Calculated properties

When H interstitial in amorphous In-Ga-Zn-O (In:Ga:Zn = 2:2:1) (168-atom sample no. 3) is calculated with HISS (remark: a learned potential made the glass; the activation energy is too high, to judge by measurements), the percolation barrier for migration, referenced to the deepest site, charge +1 is 1.50 eV.
When ZnI<sub>2</sub> on the (111) surface of copper is calculated with detailed balance with unit sticking on RPBE//rev-vdW-DF2 (remark: the same calculation in rev-vdW-DF2 missed its lab check on binding energies; an adsorbate has partly split; close to its periodic image, so may depend on the cell's size; some starts fell apart, so it may be short-lived), the common logarithm of the desorption rate coefficient k<sub>des</sub> in s⁻¹ at 200 °C is 10.7, the common logarithm of the desorption rate coefficient k<sub>des</sub> in s⁻¹ at 300 °C is 11.5 and the common logarithm of the desorption rate coefficient k<sub>des</sub> in s⁻¹ at 400 °C is 12.0.
When the recoil ejection of Cl from the surface of surface formed when 1.7 Cl atoms per nm² are added to clean Si(100) with p(2×2) dimer buckling (kick along the outward normal to the Cl atom, which has 1 Cl-Si bond to the surface and is outermost, 1.18 nm² cell at 0 K) is calculated with r2SCAN+rVV10 on r2SCAN geometries (remark: the same calculation in r2SCAN missed its lab check on differences between elements' cohesive energies), the neutral Cl removal energy at frozen geometry is 4.18 eV.
We ran r2SCAN+rVV10 on polar orthorhombic (Pca21) HfO2 with Ba on 3.12% of the cation sites and compensating vacancies on 1.56% of the O sites (stress-free, one quasi-random Hf31BaO63 cell, single domain, axis 1 the long one and 3 along the polarization as counted from fluorite) (remark: not checked against measurements) and found that its stiffness matrix element C11 is 387 GPa, its stiffness matrix element C22 is 378 GPa, its stiffness matrix element C33 is 381 GPa, its stiffness matrix element C23 is 123 GPa, its stiffness matrix element C13 is 112 GPa and its stiffness matrix element C12 is 144 GPa.
We ran HSE06 on r2SCAN+rVV10 geometries on an m-HfO<sub>2</sub> (001) slab in vacuum (P21/c, 6 cation layers) (with 1 × (3 O replaced by 2 N) on each face per 26 Å² cell) (remark: this method missed its lab check; the k-mesh can miss a band edge) and found that its bulk-referenced ionization potential (average of the two surfaces) is 8.81 eV.
We ran TASK on r2SCAN geometries on phosphorus-doped 3C-SiC (F-43m) with [P_Si] = 7.6×10²⁰ cm⁻³ (1.56% of that sublattice) (periodic array of neutral dopants, at the undoped r2SCAN lattice, no spin-orbit coupling) (remark: not checked against measurements) and found that its electron Fermi energy (E<sub>F</sub> − E<sub>c</sub>) with the donors replaced by host atoms and their electrons compensated by jellium is 0.451 eV.
When the reaction Si-O + HCl → Si-Cl + H-O of one molecule with one Si-O bond in organosilica glass (SiCOH) with Si:CH3 = 3:1 (model composition Si<sub>30</sub>C<sub>10</sub>O<sub>55</sub>H<sub>30</sub>) (at one 1.62 Å bond picked as typical, with the attacked Si bonded to 4 O, and the leaving O to 2 Si at an angle of 132° to the bond) is calculated with PBE0-D3(BJ) on r2SCAN+rVV10 geometries (remark: the glass is a bond-switching model; the highest of 2 saddles), the calculated E<sub>g</sub>(Γ) at the transition state is 7.15 eV.
When a P dopant on an Al site (P<sub>Al</sub>) in AlN (charge +2) is calculated with r²SCAN (remark: such values missed their lab check), the N 1s binding energy shift from the defect-free crystal in the initial-state approximation, for one atom 1.7 Å from the defect centre (lower value of 2 site types at this distance) is 2.49 eV, the mean N 1s BE shift vs. defect-free bulk in the initial-state approximation (3 atoms 1.7 Å from the defect centre, higher-valued of 2 groups at this distance) is 2.56 eV and the defect-induced change in the 1s binding energy of one nitrogen atom 3.1 Å from the center of the defect (initial-state model, relative to the perfect crystal) is 0.86 eV.